First-principles data

When H_{i} diffusion in IrSi [Pnma, no. 62] is calculated with PBEsol on rescaled r²SCAN geometries (remark: not checked against measurements), the classical migration barrier in the [010] direction (no zero-point correction) is 0.44 eV and the migration energy Em along [010] including r2SCAN ZPE is 0.49 eV.